First-principles data

1. In-substituted wurtzite GaN (8.33% cation-site substitution), (0001) epitaxial film, -3% biaxial strain, alloy modeled by one Ga44In4N48 SQS: r²SCAN+rVV10 density 6.543 g/cm³, effective polar phonon frequency (perpendicular to c) 584 cm-1, effective polar phonon frequency (along c) 558 cm-1
2. H⁻ formation from gaseous BHFCl by electron-induced ion-pair dissociation, leaving BFCl⁺: ωB97M-V//ωB97X-D3(BJ) (remark: not checked against measurements) thermochemical threshold energy at 0 K 11.54 eV
3. elemental rhodium (Rh) in Fm-3m, Co impurity: RPBE on r²SCAN geometries (remark: the same calculation in r2SCAN missed its lab check on differences between solutes) equilibrium activation energy of diffusion by vacancies, from its most stable site 3.22 eV
4. lutetium adatom on a (010)-oriented, Lu-terminated surface of CrB-structure LuSi, ideal bulk truncation, energetically most favorable termination: PBEsol + transition-state theory with r²SCAN vibrations (remark: the same calculation in r2SCAN missed its lab check on pure metals' adatoms; uses lower magnetic states in which it wasn't relaxed; this ideal face wouldn't be stable in equilibrium) log10 of the defect's own diffusion coefficient in cm²/s at 300 °C (along [001]) -6.8, log10 of the surface mass-transport diffusivity δD in cm³/s at 100 °C (along [001], stoichiometric crystal) -49.8, log10 of the surface mass-transport diffusivity δD in cm³/s at 300 °C (along [001], stoichiometric crystal) -35.6, log10 of the surface mass-transport diffusivity δD in cm³/s at 400 °C (along [001], stoichiometric crystal) -31.7
5. orthorhombic HfO2(100) on amorphous SiO2, Hf atom (bonded to 6 O at 2.00 to 2.21 Å; 1.2 Å into the orthorhombic HfO2 from the interface) in a stack: HSE06 (remark: one small model of the interface) intrinsic-atomic-orbital (IAO) charge of Hf (ground state) 1.57 e
6. isolated neutral W–Re atom pair, head-on approach along the lowest potential curve found, at the stated c.m. energy: scalar-relativistic PBE0 (remark: not checked against measurements; lacks spin-orbit coupling, which matters here) distance of closest approach (at 1 eV) 1.716 Å, distance of closest approach (at 3 eV) 1.666 Å, distance of closest approach (at 10 eV) 1.554 Å, distance of closest approach (at 30 eV) 1.400 Å, distance of closest approach (at 100 eV) 1.189 Å
7. clean Mo(110), reaction Mo(NtBu)2(NMe2)2 → Mo(NtBu)(NMe2)2* + NtBu* (Mo(NtBu)2(NMe2)2 = bis(tert-butylimido)bis(dimethylamido)molybdenum) at a full inhibitor layer of aniline (bound by aniline → C6H6N* + ½ H2; 2.6 per nm²), less one molecule per cell,, slab cell with a surface area of 1.54 nm²: rev-vdW-DF2//r²SCAN+rVV10 (remark: not checked against measurements) transition-state energy (relative to the separated reactants) 0.87 eV, activation barrier (from the adsorbed state) 1.78 eV, shift of the transition-state energy by the inhibitor (inhibited less uninhibited surface, each at its best site) 5.08 eV, reaction energy (from the separated reactants to the adsorbed products) 0.76 eV
8. gallium mononitride (GaN) in P6_3mc, WZ, [2-1-13] tension, other σ_ij = 0: r2SCAN strain energy (at 15% tensile strain) 189.3 meV/atom, strain energy (at 17.5% tensile strain) 247.0 meV/atom, strain energy (at 20% tensile strain) 307.7 meV/atom, strain energy (at 21.2% tensile strain) 338.1 meV/atom, strain energy (at 22.5% tensile strain) 365.1 meV/atom
9. amorphous SiO2 with 4.1 OH per nm², reaction O-H* + Hf(MeCp)2Me2 → O-Hf(MeCp)2Me* + CH4 (Hf(MeCp)2Me2 = dimethylbis(methylcyclopentadienyl)hafnium) at a full inhibitor layer of acetic acid (bound by AcOH + OH* → C2H3O2* + H2O; 3.4 per nm²), 1.45 nm² cell: r²SCAN+rVV10 (remark: not checked against measurements; a spectator ligand has slipped on or left its metal; one patch of a glass that a learned potential made; the slab has a lower form) reaction energy (from the separated reactants to the adsorbed products) 0.14 eV
10. elementary step C2H4* + * → CH2CH* + H* on Mo3Si(110) with Si termination: optB88-vdW//rev-vdW-DF2 (remark: not checked against measurements) reaction energy (each species adsorbed separately) 0.20 eV
11. gas-phase oxidative addition of NH3 to Co(CO)2(NO) to form CoH(NH2)(CO)2(NO): r²SCAN-D4//ωB97X-D3(BJ) (remark: the same calculation in ωB97M-V missed its lab check on transition metals' reaction enthalpies; spin-contaminated; a species has a lower, rearranged form; the path may end in a higher isomer of the product) reaction enthalpy at 298 K 84.8 kJ/mol
12. zinc-blende aluminum monophosphide in F-43m, fluorine-on-phosphorus substitution (F_{P}), charge state 0, off-center F resembling a vacancy-interstitial pair, defect density 1e20 cm⁻³: HSE06 (partly with r²SCAN force constants) + T-matrix and Boltzmann transport (remark: the same calculation in r2SCAN missed its lab check) reduction of the lattice thermal conductivity at 300 K 59 %, added thermal resistivity at 300 K 14 m K/kW
13. Ga-substituted wurtzite Al0.75Sc0.25N (8.33% cation-site substitution), (0001) thin film, in-plane biaxial strain -3%, one Al32Sc12Ga4N48 quasirandom supercell, homogeneous ferroelectric switching along the path through the planar h-BN-like configuration: PBEsol (remark: the same calculation in r2SCAN+rVV10 missed its lab check; real films switch at far lower fields) intrinsic coercive field from the path's steepest slope (forward) 38.7 MV/cm, intrinsic coercive field from the path's steepest slope (backward) 38.7 MV/cm
14. chain-breaking step C6* → CCCC* + C2* on the Al/Ni-terminated NiAl(110) slab, chain-C6: a chain of bare carbon atoms: RPBE//rev-vdW-DF2 activation barrier from the adsorbed reactant 1.53 eV
15. amorphous multicomponent oxide with In, Ga and Zn cations in a mole ratio of 5:1:3, O atom (neighbours Ga at 1.80 Å (which has 4 O), In at 2.16 Å (5 O), In at 2.18 Å (6 O); 3.27 Å from the defect) at an O vacancy (charge +1; the missing O was bonded to 3 In and 1 Zn; nearest metals Zn at 1.9 Å, In at 2.1 Å, In at 2.2 Å, In at 2.8 Å and Zn at 3.0 Å): HSE06 on r²SCAN geometries (remark: a learned potential made the glass; it may ionize in a larger cell; this form is never the stable one in HSE06) net s spin on the atom (in its PAW sphere) 0.008 electrons, net p spin on the atom (in its PAW sphere) 0.035 electrons
16. Cl atom loss from gaseous SnCl2(OH) to form SnCl(OH): PBE0-D3(BJ)//ωB97X-D3(BJ) (remark: not checked against measurements) bond dissociation energy at 0 K 1.85 eV
17. [Cu(NH3)3(H2O)2]2+ cation in aqueous media, square pyramidal, doublet: ωB97M-V/SMD//B3LYP-D4 with no outer waters intrinsic atomic orbital charge on Cu 1.38 e, mean intrinsic atomic orbital charge per ammonia ligand 0.17 e, mean intrinsic atomic orbital charge per water ligand 0.06 e, intrinsic atomic orbital charge on the most positive H 0.436 e, spin population on Cu 0.70
18. CNC(CH2)NC(ads) → CH2CNC(ads) + CN(ads) on Ni(111): rev-vdW-DF2 (remark: this method missed its lab check) activation barrier from the adsorbed reactant 1.44 eV
19. the gas-phase dissociative electron attachment e⁻ + Fe(C6H6) → Fe⁻ + C6H6: PBE0-D3(BJ)//ωB97X-D3(BJ) (remark: not checked against measurements) thermochemical threshold energy at 0 K 0.24 eV
20. gaseous Ir(SiH3)(CO), name: carbonyl(silyl)iridium: CCSD(T)//ωB97X-D3(BJ) (remark: not checked against measurements; includes a large, rough spin-orbit shift) adiabatic electron affinity 2.01 eV
21. Si3Ge in the P-4m2 structure with 6.25% substitution of Ge by Sb (7.5×10²⁰ cm⁻³), ordered alloy phase, periodic dopants in the neutral charge state, undoped r2SCAN lattice vectors, spin-orbit effects omitted: HSE06 on r²SCAN geometries (remark: not checked against measurements) band velocity relative to the undoped band's (corrected for the array's band folding, at the Fermi surface) 1.01, spectral weight kept by the unfolded band (at the Fermi surface) 98 %, share of the band on Sb (at the Fermi surface) 4.4 %, share of the band on the replaced atom before doping (at the Fermi surface) 1.7 %
22. elemental silicon (Si), selenium-hydrogen pair (Se_{Si}–H_{i}), charge +1, atom: Si with 3 Si at 2.34 to 2.36 Å and 1 Se at 2.44 Å, 2.4 Å from the defect: r²SCAN ΔSCF (remark: such values missed their lab check; one k-point can split like atoms by about 0.3 eV; the frozen core may make Si's shifts 10 to 20% too large) core-level Si 2p binding-energy shift (relative to the perfect crystal) 1.10 eV, initial-state part of the Si 2p shift (relative to the perfect crystal) 1.12 eV, final-state (screening) part of the Si 2p shift (relative to the perfect crystal) -0.02 eV
23. amorphous InGaZnO4 (cooled at 3 K/ps), O atom (bonded to 2 In and 2 Zn; 2.86 Å from the defect) at an O vacancy (charge 0; the missing O was bonded to 3 In and 1 Zn; nearest metals Zn at 1.7 Å, In at 1.8 Å, In at 2.6 Å, In at 3.1 Å and In at 3.3 Å): LAK on r²SCAN geometries (remark: such values missed their lab check; a learned potential made the glass) quadrupole coupling C_Q of ¹⁷O 2.48 MHz
24. reaction TiI4(g) + Si2H6(g) → Ti(SiH3)I3(g) + SiH3I(g): transition-state theory with Eckart tunneling on ωB97M-V//ωB97X-D3(BJ) (remark: not checked against measurements) log10 of the reaction probability per collision (100 °C, high-pressure limit) -26.5, log10 of the reaction probability per collision (200 °C, high-pressure limit) -22.0, log10 of the reaction probability per collision (300 °C, high-pressure limit) -19.0, log10 of the reaction probability per collision (400 °C, high-pressure limit) -16.8